Computed values

Crystal & Symmetry & Theory & Result \\
\hline
MgMnSi & P4/nmm, tetragonal & r²SCAN & strain at the best match to Fe(001) that keeps its symmetry 2.6 %; smallest cell that fits Fe(001) within 2% 140 Å²; strain at the best simple match to Fe(001) that keeps its symmetry 2.6 %; strain at the best simple match to Fe(001) 2.6 % \\
MnFe6PtN2 & P4/mmm, tetragonal & r²SCAN & energy of formation -0.21 eV/atom \\
BaGdFe2O5 & P4/mmm, tetragonal & r²SCAN & net moment 0.00 μB/atom \\
LaMnFeO6 & P312, trigonal & r²SCAN & net moment 0.00 μB/atom \\